First-principles data

Crystal, Space group, Functional, Result
triclinic C3H6N8, "P-1, triclinic", r2SCAN+rVV10, energy separation ΔE to the next valence band 0.07 eV
orthorhombic Sr2Al3Si, "Pmm2, orthorhombic", r2SCAN, average imaginary part of the interband relative permittivity (800–2500 nm) 9.2
tetragonal Cs2Rb5O2Br3, "I4/mmm, tetragonal", r2SCAN+rVV10, heat of formation -1.59 eV per atom
orthorhombic Ba28In11, "Imm2, orthorhombic", r2SCAN, DOS at the Fermi level 0.51 per eV per atom
tetragonal Ta5As4, "I4/m, tetragonal", r2SCAN, zz component of the As electric-field-gradient tensor in its principal axis system 6.98 ×10²¹ V/m²; (Vxx − Vyy)/Vzz at the As site 0.80; As quadrupolar coupling magnitude 52.5 MHz; highest nuclear quadrupole resonance frequency of arsenic 28.9 MHz
LaMnFeP2, I-4m2, r2SCAN, La 5d electron count per atom (filled states) 2.2; La 4f electron count per atom (filled states) 0.2; centre of gravity of the occupied La 4f states with respect to the Fermi energy -2.01 eV; Mn 3d electron count per atom (filled states) 5.8; centre of gravity of the occupied Mn 3d states with respect to the Fermi energy -2.69 eV; Fe 3d electron count per atom (filled states) 6.8
monoclinic Y5Sb2, "C2/c, monoclinic", r2SCAN+rVV10, nearest-neighbour Y–Sb distance 3.02 Å
monoclinic Hf4PS5, "C2/m, monoclinic", r2SCAN, plasma frequency 3.19 eV; square root of the mean-square Fermi velocity 4.94 ×10⁵ m/s; λ × ρ0 26.7 ×10⁻¹⁶ Ω m²; minimum plasma frequency 1.93 eV; maximum plasma energy ħω_p 3.97 eV; ρλ along the most favorable axis 19.1 ×10⁻¹⁶ Ω m²
rhombohedral Pu2H4Se, "R-3m, rhombohedral", HSE06, theoretical bandgap energy 2.43 eV
rhombohedral SrFe12B6, "R-3m, rhombohedral", r2SCAN, local magnetic moment on Sr -0.08 Bohr magnetons; local magnetic moment on B -0.21 Bohr magnetons
tetragonal Ga7Sn, "I4/mmm, tetragonal", r2SCAN, zz component of the Sn electric-field-gradient tensor in its principal axis system 8.81 ×10²¹ V/m²; (Vxx − Vyy)/Vzz at the Sn site 0.00
rhombohedral La3Ir7Ge2, "R-3m, rhombohedral", r2SCAN, mean atomic volume 18.4 Å³/atom